Computed values

Y2CoNiSe6 [R-3]
functional: AM05
average DOS within approximately ±0.4 eV of the Fermi level: 0.554 states/eV per atom

ZrPd5 [Cmmm]
functional: DFT (PBEsol)
remark: without LO-TO splitting
maximum zone-center phonon frequency (no LO-TO splitting): 205 cm^-1

CdSc2O4 [P-42m]
functional: DFT (r2SCAN)
remark: without LO-TO splitting
maximum zone-center phonon frequency (no LO-TO splitting): 657 cm^-1

Ag2SiSn [P4/mmm]
functional: SCAN+rVV10
formation energy from the elements: 0.34 eV/atom

MgCdZnTeSe2 [C2]
functional: PET-MAD-S 1.6 (machine-learned potential)
shear sound speed (polycrystalline): 1.973 km s⁻¹
elastic Debye temperature θD: 217.0 K

Ga5P4Sb [R3m], at 3 GPa
functional: hybrid DFT (HSE06)
volume per atom: 21.2 Å3/atom

NiWSe4 [P2/c]
functional: HSEsol
volume per atom: 18.2 Å3/atom

TaFeRh2 [P4/mmm]
functional: MACE-MPA-0 (machine-learned potential)
bulk modulus B: 241 GPa

Ag2Cu2TiTe4 [I-42m], -0.75% biaxial strain in the (001) plane
functional: WC
theoretical Eg^dir: 1.057 eV

MnFeZn4 [P4/mmm], -0.8% axial strain in the [100] direction
functional: HISS
theoretical band gap Eg: 0.00 eV

Cu4TiTe4 [I-42m], under 8 GPa pressure
functional: DFT (PBEsol)
volume per atom: 20.8 Å3/atom

LaSc2F3At6 [Cm]
functional: DFT (LDA)
theoretical band gap Eg: 1.29 eV

thallium fluoride [P4/nmm], under 1.5 GPa pressure
functional: DFT (LDA)
remark: without LO-TO splitting
maximum zone-center phonon frequency (no LO-TO splitting): 245 cm^-1

YLu2F3Br6 [C2/m]
functional: HSE06+D3(BJ)
remark: without LO-TO splitting
maximum zone-center phonon frequency (no LO-TO splitting): 523 cm^-1

Ta3Rh5 [Cmmm]
functional: LAK
average DOS within approximately ±0.2 eV of the Fermi level: 0.638 states/eV per atom

akimotoite (magnesium metasilicate) [R-3]
functional: hybrid DFT (HSE06)
unit-cell parameter a: 4.724 Å
c-axis length: 13.56 Å
mass per unit volume: 3.816 g cm⁻³
mean nearest-neighbour (NN) spacing: 1.809 Å
shortest bond length from Si to its first coordination sphere: 1.763 Å
first-shell Si bond distance (max.): 1.820 Å
measured: a = 4.728, c = 13.559 Å (ilmenite type), density = 3.81 g/cm³ (ilmenite, from X-ray cell)